DFT results

| formula | system | method | remark | result |
|---|---|---|---|---|
| Al(acac)Cl2* → AlCl2* + acac* on the Al/Ni-terminated NiAl(110) surface | acac: acetylacetonate | optB88-vdW//rev-vdW-DF2 | the same calculation in rev-vdW-DF2 missed its lab check | activation barrier from the adsorbed reactant 0.72 eV; energy of the transition state relative to the gas-phase reactant -0.40 eV |
| hydroxylated (-111) face of monoclinic-phase ZrO2 bearing 4.5 bridging OH groups per square nanometer | N atom (bonded to 2 C and Si, and to Zr of the surface) of intact adsorbed SiMe3(NMe2), coverage 0.75 per nm² | HSE06 ΔSCF on r²SCAN+rVV10 geometries | not checked against measurements; a bond of the surface opens | core-level N 1s binding-energy shift (relative to N bonded to 2 C and Si in gaseous SiMe3(NMe2)) -0.14 eV |
| tetragonal Al:HfO2 (space group P42/nmc) with 6.25% Al on the cation sublattice, 1.56% compensating vacancies on the O sublattice and sequential dopant filling of adjacent cation layers perpendicular to the polar phase's c axis | stress-free, Hf30Al2O63 cell | r²SCAN+rVV10 | not checked against measurements; the tetragonal cell is distorted, and is tetragonal only on average | Hill bulk modulus 223 GPa; Hill shear modulus 81 GPa |
| tetragonal (P42/nmc) Hf0.5Zr0.5O2 with Sr on 3.12% of the cation sites and compensating vacancies on 1.56% of the O sites | clamped to the polar phase's (111) plane at -2% biaxial strain, in its own lowest orientation, one quasi-random Zr16Hf15SrO63 cell | r²SCAN+rVV10 | the tetragonal cell is distorted, and is tetragonal only on average | volume per cation site 33.32 Å³; mean in-plane stress (positive if tensile) -3.9 GPa |
| methylated a-SiO2 (SiOCH model) with 2.8 Si-CH3 and 1.4 OH per nm² | reaction O-H* + SiMe2(tBu)(NMe2) → O-SiMe2(tBu)* + HNMe2 (SiMe2(tBu)(NMe2) = (tert-butyl)(dimethylamino)dimethylsilane), 1.45 nm² cell, gas at 10 Pa | transition-state theory on optB88-vdW//r²SCAN+rVV10 | r2SCAN+rVV10 missed its lab check on sticking probabilities; one patch of a glass that a learned potential made; the slab may have a lower form | log10 of the net rate per site in s⁻¹, ignoring competing reactions (150 °C) 0.8; log10 of the net rate per site in s⁻¹, ignoring competing reactions (250 °C) -0.1; log10 of the net rate per site in s⁻¹, ignoring competing reactions (350 °C) -0.6; log10 of the net rate per site in s⁻¹, ignoring competing reactions (450 °C) -1.0 |
| organosilicate glass (SiCOH) with CH3/Si = 1 (Si22C22O33H66 model) | one Ar atom, at one cell's lowest site, centred 2.66 Å from the nearest atom of the undisturbed glass, closest contact Ar to H 2.77 Å | r²SCAN+rVV10 | not checked against measurements; the glass is a bond-switching model | solution energy (from the free gas, negative if bound) -0.22 eV; zero-point correction to the solution energy 0.01 eV |
| Ti at the coincidence interface of Ru(0001) with Ti(0001) | one solute atom per 1.01 nm², matched at 16:13 surface cells, rotated by 13.9°, Ti strained by 2.2% and 2.2% | RPBE | the same calculation in r2SCAN missed its lab check; an idealized interface, with no sites tried inside the Ti; the conductor would break within itself first | Rice-Wang change in the work of separation per solute atom (negative if embrittling) (solute on the Ru fracture surface) -0.33 eV |
| amorphous Ga-Zn oxide (Ga:Zn = 5:1) | H atom (neighbours Ga at 1.71 Å (which has 3 O), Ga at 1.78 Å (4 O); nearest O at 2.44 and 2.48 Å) at an O vacancy holding one H (charge 0; as H on metal; the missing O was bonded to 3 Ga; nearest metals Ga at 1.6 Å, Ga at 1.8 Å, Ga at 2.0 Å, Ga at 3.5 Å and Ga at 3.5 Å) | HSE06 on r²SCAN geometries | a learned potential made the glass; the structure isn't a minimum in HSE06; this form is never the stable one in HSE06 | net s spin on the atom (in its PAW sphere) 0.066 electrons |
| substitutional ruthenium on an tantalum site in a-Ta75Si25 | mean over sites | r2SCAN meta-GGA | a learned potential made the glass | Bader charge of Ru -1.22 e; Bader volume of Ru 18.9 Å³; magnetic moment of Ru 0.0 μB; distance from Ru to its nearest atom 2.39 Å |
| reaction SiBr* + H* → HBr* + Si* on Si-terminated C49-TiSi2(021) (axes a < c < b) | - | RPBE//rev-vdW-DF2 | - | activation barrier from the separately adsorbed reactants 1.56 eV |
| the gas-phase reaction Ru(tmm)(CO)2 + Si(NH2)(OSiH3)3 → RuH(NHSi(OSiH3)3)(tmm)(CO)2 | second reactant: a molecular model of an amino group on oxide; surface modeled: silicon oxynitride; tmm: trimethylenemethane | ωB97X-D3(BJ) | the pair has a much lower bound form, so the molecule may stay on the site instead; a species has a lower, rearranged form; a species is a high-lying triplet, not what would really form | reaction entropy at 298 K and 1 bar -191.3 J/(mol K); zero-point contribution to the reaction enthalpy -11.6 kJ/mol |
| reaction [Pt(H2O)4]²⁺ + C2O4²⁻ ⇌ [Pt(C2O4)(H2O)2] + 2 H2O in aqueous solution | ligand, in any protonation state: oxalate | r²SCAN-D4/SMD//B3LYP-D4 with no outer waters | the same calculation in ωB97M-V/SMD missed its lab check; the method's mean absolute error on like measurements is 8.8 log units | log10 of the binding constant at 25 °C 26.6 |